## CH2CHC(O)CHCHCHC* + O* → CH2CHC(O)CHCCHC* + OH* on Ni(111)
harmonic transition-state theory on rev-vdW-DF2 results
remark: this method missed its lab check on barriers; close to its periodic image, so may depend on the cell's size
log10 of the forward rate constant in site⁻¹ s⁻¹ at 200 °C and unit coverages: -1.0
log10 of the forward rate constant in site⁻¹ s⁻¹ at 300 °C and unit coverages: 1.5
log10 of the forward rate constant in site⁻¹ s⁻¹ at 400 °C and unit coverages: 3.3

## gas-phase dissociative ionization e⁻ + AlH3(PMe3) → AlH3⁺ + PMe3 + 2 e⁻
r2SCAN-D4//ωB97X-D3(BJ) results
remark: not checked against measurements
thermochemical threshold E_th(0 K): 11.41 eV

## gas-phase protolysis MoCp(CO)2(NO) + N2H4 → Mo(NH2NH)(CO)2(NO) + CpH
ωB97M-V//ωB97X-D3(BJ) results
remark: this method missed its lab check on activation energies; the saddle lies below the separated products
activation enthalpy at 298 K relative to the separated reactants on the singlet surface: 123.2 kJ mol⁻¹

## hydroxylated α-Al2O3(0001) (15.3 bridging OH per nm²) with adsorbed SiI4, coverage 0.73 per nm², intact
r2SCAN+rVV10 results
shortest H···I hydrogen-bond distance (surface O-H donor): 2.79 Å
largest change in I–Si bond distance upon adsorption: 0.009 Å

## W(CO)3(PH3)⁻ + CO channel of dissociative attachment to W(CO)4(PH3) in the gas phase
r2SCAN-D4//ωB97X-D3(BJ) results
remark: not checked against measurements
thermochemical threshold E_th(0 K): 0.48 eV

## otherwise Cl-terminated Si(001)-(2×1), reaction AsH2C(CH3)3(g) → AsHC(CH3)3* + H* (dissociative adsorption) at the two atoms of one dimer (bare Si and bare Si), 2.36 nm² cell
HSE06-D3(BJ)//r2SCAN+rVV10 with a ωB97M-V cluster correction results
remark: not checked against measurements
reactant adsorption energy (negative if bound): -1.87 eV
energy of reaction from isolated reactants to product: -2.58 eV

## Mo on Hf's site in a stack of monoclinic HfO2(010) between Mo(110) electrodes with 5.6 more O per nm², 3.2 Å from the electrode's outer plane at interface 1, in the monoclinic HfO2, at a site bonded to 7 O, 9.4×10¹³ per cm²
DFT (PBEsol) results
remark: one site in one model; only its sign was checked against measurements
shift in electron barrier height (positive if the EWF increases): 0.00 eV

## single Ir atom on suspended single-layer InSe with one V_Se in the top face
HSE06+rVV10 on r2SCAN+rVV10 geometries results
remark: not checked against measurements; a trap on the path costs more to leave; from below, a trap on the path costs more to leave
E_a for penetration of the sheet from above, from the landing site: 1.32 eV
through-layer migration barrier for an atom landing on the lower face, relative to its landing site: 0.45 eV

## InCl3 adsorbed on amorphous InGaZnO4 with 6.9 OH per nm², coverage 0.86 per nm², intact
HSE06-D3//r2SCAN+rVV10 results
remark: not checked against measurements; partly dissociated, with a bond stretched by over 18%; one small patch, and a learned potential made the glass; counts from the monomer, though the vapour can be largely dimers; the surface is metastable, as it has a lower form; a bond of the surface opens
adsorption energy, negative when adsorption is favourable: -2.95 eV

## a-InGaZnO (In:Ga:Zn = 1:1:2), O atom (bonded to 1 Ga and 2 Zn; 3.18 Å from the defect) at interstitial H (charge -1; as a hydroxyl; nearest metals Zn at 2.3 Å, Zn at 2.4 Å, In at 2.5 Å, Ga at 2.6 Å and Ga at 2.8 Å)
r2SCAN meta-GGA results
remark: such values missed their lab check; a learned potential made the glass; it may ionize in a larger cell; metals trap two of the electrons, and in HSE06 such forms are almost never as stable as charge +1; the sign means little, as η is near 1
nuclear quadrupole coupling constant C_Q of ¹⁷O: 3.84 MHz
EFG tensor asymmetry: 0.91

## wurtzite ZnO with Sr on 4.17% of the cation sites, stress-free, one quasi-random Zn46Sr2O48 cell, uniform polarization reversal through the layered hexagonal structure
DFT-LDA results
remark: the same calculation in r2SCAN+rVV10 missed its lab check; real films switch at far lower fields
forward intrinsic coercive field (maximum-slope estimate from the switching path): 20.3 MV/cm
intrinsic coercive field from the maximum slope of the switching path, backward: 20.4 MV/cm

## Mo (Im-3m), impurity-diffusion jump of one platinum atom into a neighboring molybdenum vacancy, 2.73 Å jump with fractional vector 0.5, 0.5, 0.5
LAK + a wind-force scattering model results
remark: the same calculation in r2SCAN missed its lab check; its sign is often wrong in transition metals
electron-wind coefficient K = Z*_wind ρ for current along the jump (negative for a push along the electron flow): -213 μΩ-cm

## m-HfO2, C(O)–H(i) center, charge +1, at a 3-fold site of O, C1 symmetry, local vibrational mode: the 3rd highest of 3, an asymmetric O-C-Hf stretch
r2SCAN meta-GGA results
remark: may lie within the host's longitudinal optical band
fractional contribution of the defect's carbon atom to the kinetic energy of the mode: 0.68
modal KE fraction (O neighbour, 1.53 Å from defect C): 0.22

## oxygen vacancy with incorporated hydrogen near the interface between amorphous Al2O3 and the amorphous In3GaZn2O8 beneath it, 0.4 Å into the amorphous Al2O3 from interface 2
TASK results
remark: one site in one model; the passivant doesn't stay bonded at the defect; a nearby site is lower; a lower state of another sort isn't counted; includes a wider rearrangement of the stack; its depth differs with its charge; the same calculation in HSE06 missed its lab check
+3/+1 CTL referenced to the VBM of amorphous In3GaZn2O8: 1.33 eV

## bare Ru(0001), surface Ru atom (bonded to 9 Ru, and to C of the adsorbate; 0.1 Å above the adsorbate-free surface's top heavy atom; one of 2 alike) beside intact adsorbed CF2, coverage 0.99 per nm²
PBEsol ΔSCF on r2SCAN+rVV10 geometries results
remark: its lab check passed, but had no case like this
Fermi-referenced Ru 3d5/2 XPS binding energy calibrated to a single measured peak: 279.70 eV
Ru 3d5/2 chemical shift referenced to the substrate's own Ru 3d5/2 line: -0.30 eV

## second transition state in the aqueous cleavage of the Si-O bond of Si(CH3)-O at a corner of the cage Si4O6, whose other corners bear H (a cluster model of a low-k organosilicate) by HF2⁻, 3 further explicit waters, etchant at 1 mol/L, associative path; at this point: Si-O breaks and 2 H transfers
ωB97M-V/SMD//B3LYP-D4 results
WBI of the Si–O bond to the leaving group: 0.29
IAO partial charge of the central Si: 1.81 e
leaving-oxygen IAO charge: -1.04 e

## gaseous AsMe3⁺, doublet, cation of: trimethylarsine
ωB97X-D3(BJ) results
Hirshfeld atomic charge of As: 0.54 e
Hirshfeld group charge of each methyl ligand: 0.15 e
Hirshfeld spin population on the As atom: 0.72
Hirshfeld spin population per CH3 ligand: 0.09

## amorphous Si3N4 with 4.3 NH2 and 4.3 NH per nm², reaction HexSH → C6H13S* + H* (by S-H scission, opening one of the surface's Si-N bonds; HexSH = hexanethiol), 1.16 nm² cell, gas at 10 Pa
transition-state theory on rev-vdW-DF2//r2SCAN+rVV10 results
remark: this method missed its lab check on sticking probabilities; its edge-sharing tetrahedra may be unusually reactive; one patch of a glass that a learned potential made; the product can fall back, so it assumes a further step that takes 1 s; the slab has a lower form; with estimated vibrations
log10 of net reaction events per site per second at 150 °C, disregarding competing reactions: -6.8
log10 of net reaction events per site per second at 250 °C, disregarding competing reactions: -8.5
log10 of net reaction events per site per second at 350 °C, disregarding competing reactions: -9.6
log10 of net reaction events per site per second at 450 °C, disregarding competing reactions: -10.4

## gas-phase reaction TaCl4(OEt) → TaCl3(OEt) + Cl
a collision-limit estimate on ωB97M(2)//PBE0-D3(BJ) results
remark: not checked against measurements
upper bound on log10(k∞/s⁻¹) at 200 °C: -24.9
upper bound on log10(k∞/s⁻¹) at 300 °C: -17.6
upper bound on log10(k∞/s⁻¹) at 400 °C: -12.5

## the gas-phase ion-pair formation e⁻ + SiH2(NEtMe) → SiH2⁻ + NEtMe⁺ (rearranged) + e⁻
r2SCAN-D4//ωB97X-D3(BJ) results
remark: not checked against measurements
thermochemical threshold E_th(0 K): 7.05 eV

## AlCl3 adsorbed on bare WC(0001), ending in W, coverage 1.14 per nm², intact
rev-vdW-DF2 results
remark: the same calculation in r2SCAN+rVV10 missed its lab check; counts from the monomer, though the vapour can be largely dimers; at best metastable, as a reacted form is lower in r2SCAN+rVV10
adsorption energy, negative when adsorption is favourable: -2.48 eV

## gas-phase oxidative addition Ru(PhEt) + H2O → RuH(PhEt)(OH), PhEt: ethylbenzene
ωB97M-V//ωB97X-D3(BJ) (ωB97X-V for some structures) results
remark: this method missed its lab check on activation energies
TS enthalpy relative to isolated reactants (triplet surface, T = 298 K): 41.8 kJ mol⁻¹

## CH3NCCH2 adsorbed on the Al-terminated RuAl(100) surface
rev-vdW-DF2 results
shortest C–Al bond length between adsorbate and surface: 2.05 Å
shortest N–Al bond length between adsorbate and surface: 1.97 Å
maximum C-H bond length within the adsorbate: 1.11 Å
C–C bond length in the adsorbate: 1.43 Å
maximum C-N bond length within the adsorbate: 1.46 Å

## vacancy left by removing one Y atom from the Y-terminated (010) surface of CrB-type YSi, ideal cut, lowest-energy termination
r2SCAN meta-GGA results
remark: not checked against measurements; uses lower magnetic states in which it wasn't relaxed; this ideal face wouldn't be stable in equilibrium
attempt frequency ν_0 (Vineyard) across [001]: 20 THz
magnitude of the imaginary frequency at the saddle point, across [001]: 2.1 THz

## a-InGaZnO (In:Ga:Zn = 1:4:1), O atom (bonded to 3 Ga; 3.24 Å from the defect) at interstitial H (charge -1; as H on metal; nearest metals Ga at 1.6 Å, Zn at 2.5 Å, Ga at 2.7 Å, In at 2.9 Å and In at 3.3 Å)
r2SCAN meta-GGA results
remark: such values missed their lab check; a learned potential made the glass; usually not the lowest form at this charge
nuclear quadrupole coupling constant C_Q of ¹⁷O: 6.62 MHz
EFG tensor asymmetry: 0.08

## a-InGaZnO (In:Ga:Zn = 2:1:3), Zn atom (bonded to 4 O and 1 H; to 5 O without the defect; 1.84 Å from the defect) at an O vacancy holding one H (charge +1; as H on metal; the missing O was bonded to 1 In and 2 Zn; nearest metals Zn at 2.0 Å, Zn at 2.2 Å, In at 2.5 Å, Zn at 3.0 Å and In at 3.1 Å)
r2SCAN meta-GGA results
remark: not checked against measurements; a learned potential made the glass; without the cell's charged background, about 0.2 eV higher per unit of positive charge; with the core hole its sign may differ
initial-state contribution to the Zn 1s binding energy shift from the average over Zn atoms in the defect-free film: -0.13 eV
Zn 1s BE shift (initial state only, same atom, defective minus pristine): 0.41 eV

## Rh (Fm-3m), random substitution of rhodium by phosphorus, 12.0 per 100 lattice sites
DFT (PBEsol) results
remark: many defects may have changed form on relaxing
N(E_F): 1.2 states/(eV atom)

## the gas-phase dissociation CuFCl⁻ → CuF⁻ + Cl
ωB97M-V//ωB97X-D3(BJ) results
remark: not checked against measurements
0 K dissociation energy: 5.51 eV

## C at the Σ11 (113)[1-10] symmetric tilt grain boundary in fcc Cu, one solute atom per 0.85 nm²
DFT (PBEsol) results
remark: the same calculation in r2SCAN missed its lab check
minimum segregation energy over all sites, relative to an interstitial site in bulk Cu (negative if bound): -0.79 eV

## N on O's site in amorphous In-Ga-Zn oxide (In:Ga:Zn = 1:1:4), at an O site originally bonded to Ga at 1.84 Å, Ga at 1.88 Å, Zn at 2.02 Å, Zn at 2.25 Å
r2SCAN meta-GGA results
remark: a learned potential made the glass; not checked against measurements, and a related check on crystals missed; a single hole may be bound too weakly; one site in one model
donor ionization energy (0/+1): 0.39 eV
(0/+1) defect level above the top of the valence band: 0.78 eV

## CuAu-ordered Ga0.5Al0.5As (P-4m2), point defect W(i), an ordered alloy
r2SCAN with HSE06 band edges results
remark: a lower state may be missing
lowest value of q among the stable charge states: 0.00 e

## AbA/BcB/CaC/AbA/BcB-stacked 5L WS2, sites lettered from the bottom, anions in capitals
HSE06 on r2SCAN+rVV10 geometries results
remark: not checked against measurements
calculated VBM–CBM gap: 1.61 eV